At the MACE-MPA-0 (machine-learned potential) level, Ge substituting for Si in orthorhombic TiNiSi (space group Pnma) (1 in 8) shows an energy of substitution of 0.5 eV.

At the HSEsol level, a two-dimensional (2D) nanosheet of In₃GaSe₃S (space group Cm, no. 8) (2-layer stack) shows a calculated smallest direct gap of 1.911 eV.

At the PET-OMat-S (machine-learned potential) level, IrCu₃Al₅ (space group Imm2, no. 44) shows a mean atomic volume of 15 Å³ per atom.

According to DFT (r2SCAN), MoGeSi (space group I4mm, no. 107) has a density of states within about 0.2 eV of the Fermi energy of 0.083 states/eV per atom, a Voigt–Reuss–Hill shear modulus of 172.6 GPa, a VRH Young's modulus of 400.1 GPa, a C11 of 381.2 GPa, a C12 of 103.5 GPa and a C13 of 87.03 GPa.

At the DFT (r2SCAN) level, Co at the Ru position (CoRu) in skutterudite LaRu₄P₁₂ (site fraction 1/8) shows an energy of substitution of 0.2 eV.

According to DFT (LDA), a (100) film of SrSi (about 9 Å thick, with Sc for the outermost Sr) has an average nearest-neighbor distance ⟨dNN⟩ of 2.696 angstrom, a thickness t measured between outermost atomic centres of 6.672 angstrom and a substituent–host NN distance in the slab of 2.704 angstrom.

According to DFT (r2SCAN), Bi at the Si position (BiSi) (next to 2 Mo, 5 Si and 3 W) in W₂MoSi₆ (space group C2/m, no. 12) (site fraction 1/30) has a unit cell dimension a of 8.504 angstrom, a lattice constant b of 3.232 angstrom, a lattice parameter c of 9.702 angstrom, an average bond length at the dopant site (10 nearest neighbors) of 2.742 angstrom and a change in cell volume per atom of 2.270 %.

At the GFN1-xTB (tight binding) level, wurtzite AlAs shows a C44 of 22.10 GPa.

According to DFT (r2SCAN), a neutral O interstitial in Fe4Co (space group I4/m) (25-atom cell, Co-rich) (remark: doubtful: it includes the strain energy of another functional's geometry) has a formation enthalpy of -0.5 eV.

At the DFT-PBEsol level, TaWMo(010) surface (space group Amm2, no. 38) (9.0 Å slab) (remark: doubtful: the k-mesh, or the interpolation on it, may be too coarse) shows a density of states within about 0.2 eV of the Fermi energy of 0.689 states/eV per atom.

At the DFT (LDA) level, Si at the As position (SiAs) in B₃As₂Sb (space group Imm2, no. 44) (site fraction 1/10) (remark: doubtful) shows an energy of substitution of 0.4 eV.

At the HSEsol level, GeSi₅ (space group P3m1, no. 156) shows a calculated smallest direct gap of 1.989 eV.